Computed values

We ran TASK on r2SCAN geometries on cubic ZnS (F-43m) with In on 6.25% of the Zn sites (1.6×10²¹ cm⁻³) (periodic array of neutral dopants, at the undoped r2SCAN lattice, no spin-orbit coupling) (remark: not checked against measurements) and found that its calculated mean energy of the minority-spin In s level in the gap (above the valence band edge) is 3.76 eV, its calculated bottom of the minority-spin In s level in the gap (above the valence band edge) is 3.50 eV, its calculated top of the minority-spin In s level in the gap (above the valence band edge) is 3.81 eV, its filling of the minority-spin In s level in the gap is 0.0 % and its share on In of the minority-spin In s level in the gap is 49 %.